Computed values

Within RPBE//rev-vdW-DF2, the reaction Mo(CH2CHCH2)Cp(CO)2* + O* → Mo(CH2CHCH)Cp(CO)2* + OH* on Mo(110) precovered with 4.6 O per nm² (supercell area of 1.75 nm²) (remark: the clean surface's cell may differ in width; it binds differently on the clean surface) is found to have a difference in gas-referenced transition-state energy between the covered and clean surfaces (covered − clean) of 0.65 eV. Within RPBE//rev-vdW-DF2, Ru(acac)2(CO)<sub>2</sub>* → Ru(acac)2(CO)* + CO* on Al-modified Ru(0001) (Al coverage 13.2 nm⁻²) (1.59 nm² cell, acac: acetylacetonate) (remark: the barrier may be far too high, as the path may not begin at the reactant's lowest pose; the surface itself rearranges; the search may have missed a lower arrangement of the layer; it binds differently on the clean surface) is found to have a difference in gas-referenced transition-state energy between the covered and clean surfaces (covered − clean) of 0.82 eV. the reaction SiH3CH3* → SiH2CH3* + H* on Si-terminated IrSi(011) (axes b < a < c) precovered with 8.9 CH3 per nm² (supercell area of 1.57 nm²) was studied in rev-vdW-DF2 (remark: this method missed its lab check on clean surfaces' barriers; the layer has a lower arrangement that the search missed; counts from the reactant's rearranged layer; the top may be too high, as its layer is in a higher form than the reactant's; the clean surface's value is doubtful), where its difference in gas-referenced transition-state energy between the covered and clean surfaces (covered − clean) equals 2.15 eV. Within rev-vdW-DF2, SiCl<sub>4</sub>* → SiCl<sub>3</sub>* + Cl* on Si-terminated tetragonal WSi<sub>2</sub>(112) with 8.0 Cl/nm² preadsorbed (supercell area of 1.24 nm²) (remark: this method missed its lab check on clean surfaces' barriers; the layer has a lower arrangement that the search missed; the barrier may be too high, as the path starts above the reactants' lowest state; the surface itself rearranges; the layer rearranges into a higher form than its reference, and a lower one may exist; may include a further rebuilding of the surface; the clean surface's value is doubtful; it binds differently on the clean surface) is found to have a difference in gas-referenced transition-state energy between the covered and clean surfaces (covered − clean) of 2.55 eV.